DFT results

Crystal, System, Method, Remark, Result
non-crystalline In–Ga–Zn oxide with [In]:[Ga]:[Zn] = 2:1:2, "O atom (bonded to 1 In, 1 Ga and 1 Zn; to 2 In, 1 Ga and 1 Zn without the defect; 2.78 Å from the defect) at an O vacancy (charge +2; the missing O was bonded to 1 In and 3 Zn; nearest metals Zn at 1.8 Å, Zn at 2.7 Å, In at 3.1 Å, Zn at 3.5 Å and Ga at 3.6 Å)", DFT (r2SCAN), such values missed their lab check; a learned potential made the glass; includes a lasting rearrangement of the glass, ¹⁷O NMR quadrupolar coupling parameter C_Q 2.29 MHz; asymmetry ηQ of the quadrupole coupling tensor 0.74
low-density a-InGaZnO4 model with ρ = 5.53 g·cm⁻³, "O atom (bonded to 1 In, 1 Ga and 2 Zn; 3.45 Å from the defect) at an O vacancy holding one H (charge -1; as H on metal; the missing O was bonded to 2 In and 1 Ga; nearest metals In at 1.4 Å, In at 2.1 Å, Ga at 2.7 Å, Ga at 3.2 Å and Zn at 3.2 Å)", HSE06 on r2SCAN geometries, "such values missed their lab check; a learned potential made the glass; it may ionize in a larger cell; metals trap two of the electrons, and in HSE06 such forms are almost never as stable as charge +1", ¹⁷O NMR quadrupolar coupling parameter C_Q 3.40 MHz
non-crystalline In–Ga–Zn oxide with [In]:[Ga]:[Zn] = 5:1:6, "O atom (bonded to 2 In and 2 Zn; 2.94 Å from the defect) at an O vacancy holding one H (charge -1; as H on metal; the missing O was bonded to 3 In; nearest metals In at 1.9 Å, In at 2.2 Å, In at 2.4 Å, In at 2.5 Å and Ga at 3.6 Å)", LAK on r2SCAN geometries, "such values missed their lab check; a learned potential made the glass; it may ionize in a larger cell; metals trap two of the electrons, and in HSE06 such forms are almost never as stable as charge +1; includes a lasting rearrangement of the glass", ¹⁷O NMR quadrupolar coupling parameter C_Q -1.18 MHz
amorphous InGaO_x (In/Ga = 3/1), "O atom (bonded to 1 In and 2 Ga; 3.98 Å from the defect) at an O vacancy (charge +2; the missing O was bonded to 4 In and 1 Ga; nearest metals Ga at 2.2 Å, In at 2.2 Å, In at 2.4 Å, In at 2.5 Å and In at 2.6 Å)", DFT (r2SCAN), such values missed their lab check; a learned potential made the glass; includes a lasting rearrangement of the glass, ¹⁷O NMR quadrupolar coupling parameter C_Q 6.15 MHz; asymmetry ηQ of the quadrupole coupling tensor 0.24